Simulation summary

Q: What does rev-vdW-DF2 give for WHfTe2S2 (space group Cm)?
A: The density of states within about 0.4 eV of the Fermi level is 0.544 states/eV per atom.

Q: What does DFT (LDA) give for the neutral Rh self-interstitial in tetragonal Ca2TiRh4As3 (space group #115) (30-atom cell)?
A: The density of states within about 0.4 eV of the Fermi level is 0.580 states/eV per atom.

Task: estimate the HSEsol result for Pd9Al2Bi (space group P4/mmm).
Answer: density of states within about 0.4 eV of the Fermi level 0.401 states/eV per atom

Task: estimate the mTASK result for orthorhombic LaIrZn (space group #62).
Answer: density of states within about 0.4 eV of the Fermi level 0.448 states/eV per atom

Task: estimate the MGGAC result for orthorhombic Zn2SiGeAs4 (space group #40).
Answer: density of states within about 0.4 eV of the Fermi level 0.051 states/eV per atom

Task: estimate the MS-B86bl result for B2 ruthenium aluminide (space group #221).
Answer: density of states within about 0.4 eV of the Fermi level 0.753 states/eV per atom

Q: What does DFT (LDA) give for tetragonal IrAgCu6 (space group #123)?
A: The density of states within about 0.4 eV of the Fermi level is 0.595 states/eV per atom.

Q: What does WC give for an Au-on-Cu substitution in L12 PdCu3 (16.7% Au)?
A: The density of states within about 0.4 eV of the Fermi level is 0.343 states/eV per atom.

Task: estimate the r²SCAN+D3(BJ) result for tetragonal Nb3Ru4Cu (space group #139).
Answer: density of states within about 0.4 eV of the Fermi level 0.427 states/eV per atom

Q: What does SCAN+rVV10 give for tetragonal V3Mo2Rh (space group #123)?
A: The density of states within about 0.4 eV of the Fermi level is 0.821 states/eV per atom.

Task: estimate the rVV10 result for orthorhombic W2TiMoTe8 (space group #25).
Answer: density of states within about 0.4 eV of the Fermi level 0.487 states/eV per atom

Q: What does DFT-PBEsol give for tetragonal Pd12CuSb3 (space group #123)?
A: The density of states within about 0.4 eV of the Fermi level is 0.544 states/eV per atom.

Task: estimate the DFT-r2SCAN result for Hf3ZrMn2 (space group P4/mmm).
Answer: density of states within about 0.4 eV of the Fermi level 1.222 states/eV per atom

Q: What does r²SCAN+SOC give for a Zr-on-Th substitution (8-fold site) in hexagonal Th5Pb3 (space group #193) (1 in 20)?
A: The density of states within about 0.4 eV of the Fermi level is 0.789 states/eV per atom.

Task: estimate the DFT (LDA) result for a neutral Ag-on-Al antisite (next to 3 Ag and 9 Al) in monoclinic Ag3Al5 (space group #10) (32-atom cell).
Answer: density of states within about 0.4 eV of the Fermi level 0.312 states/eV per atom

Task: estimate the DFT-PBEsol result for a B-on-O substitution (site 2 of 3) in orthorhombic Fe3O4 (ferrosoferric oxide) (space group #38) (1 in 24) (remark: doubtful: it relaxed to a cell whose proportions differ from the given one's by over 8%).
Answer: density of states within about 0.4 eV of the Fermi level 0.525 states/eV per atom, spin polarisation near the Fermi level -1.58 %, net spin moment of the cell 4.717 μB and largest spin moment on one atom 3.529 μB

Task: estimate the MS1 result for monoclinic La5Ir2O12 (space group #12).
Answer: density of states within about 0.4 eV of the Fermi level 0.317 states/eV per atom

Task: estimate the DFT-HSE06 result for a Lu-on-Mo substitution in orthorhombic MoP2 (molybdenum diphosphide) (space group #36) (1 in 12).
Answer: density of states within about 0.4 eV of the Fermi level 0.167 states/eV per atom

Task: estimate the DFT-r2SCAN result for orthorhombic Sr2CuNi3Sb4 (space group #21).
Answer: density of states within about 0.4 eV of the Fermi level 0.486 states/eV per atom

Q: What does HSEsol give for cubic Nb3Co (space group #223)?
A: The density of states within about 0.4 eV of the Fermi level is 0.585 states/eV per atom.

Task: estimate the DFT-PBEsol result for the neutral Sr self-interstitial in tetragonal Sr4YSe5 (space group #87) (30-atom cell).
Answer: density of states within about 0.4 eV of the Fermi level 0.328 states/eV per atom

Task: estimate the DFT-r2SCAN result for a Zn-on-Sn substitution in hexagonal Pd6AlSn2 (space group #189) (25% Zn).
Answer: density of states within about 0.4 eV of the Fermi level 0.359 states/eV per atom

Q: What does DFT-r2SCAN give for a C-on-N substitution (next to 4 Hf and 2 Zr) in tetragonal Hf2Zr2NbN5 (space group #107) (1 in 25)?
A: The density of states within about 0.4 eV of the Fermi level is 0.297 states/eV per atom.

Task: estimate the r²SCAN+rVV10 result for the neutral Ge self-interstitial in trigonal CoNi6Ge4 (space group #156) (33-atom cell) (remark: doubtful: the average over energy may be far from the value at the Fermi level itself, and can even change the other way).
Answer: density of states within about 0.4 eV of the Fermi level 0.519 states/eV per atom

Q: What does DFT-PBEsol give for orthorhombic CaNi2Al2 (space group #69)?
A: The density of states within about 0.4 eV of the Fermi level is 0.564 states/eV per atom.

Task: estimate the HSEsol result for a neutral Y vacancy in LaYOs4 (space group F-43m) (48-atom cell).
Answer: density of states within about 0.4 eV of the Fermi level 0.839 states/eV per atom

Task: estimate the MVS result for tetragonal TaVW4 (space group #123).
Answer: density of states within about 0.4 eV of the Fermi level 0.520 states/eV per atom

Task: estimate the SG4 result for monoclinic Sr4YPt4 (space group #12).
Answer: density of states within about 0.4 eV of the Fermi level 0.452 states/eV per atom

Task: estimate the AM05 result for a neutral Rh-on-Ni antisite in cubic TaRhNi4 (space group #216) (24-atom cell).
Answer: density of states within about 0.4 eV of the Fermi level 1.148 states/eV per atom

Task: estimate the DFT-r2SCAN result for a Zn-on-Al substitution (14-fold site) in monoclinic LaCu4Al8 (space group #12) (1 in 16).
Answer: density of states within about 0.4 eV of the Fermi level 0.246 states/eV per atom

Task: estimate the rev-vdW-DF2 result for triclinic NiIrCu12 (space group #2).
Answer: density of states within about 0.4 eV of the Fermi level 0.537 states/eV per atom

Task: estimate the MGGAC result for tetragonal La2Pd4AgSb3 (space group #115).
Answer: density of states within about 0.4 eV of the Fermi level 0.394 states/eV per atom